Simulation summary

G₀W₀@HSE06 gives skutterudite IrSb3 (on the r2SCAN structure) a calculated band gap of 0.62 eV.